DFT results

Within r2SCAN meta-GGA, an antifluorite sodium selenide(110) slab (4.8 Å film) is found to have a mean nearest-neighbour (NN) spacing of 2.834 Å, a distance between the top and bottom atomic planes of the slab of 2.256 Å and a minimum nearest-neighbour distance of 2.834 Å.
a GaIn2As2Sb(010) slab (space group Cm) (4.3 Å film) was studied in r2SCAN meta-GGA, where its mean nearest-neighbour (NN) spacing equals 2.516 Å, its distance between the top and bottom atomic planes of the slab equals 3.104 Å and its minimum nearest-neighbour distance equals 2.394 Å.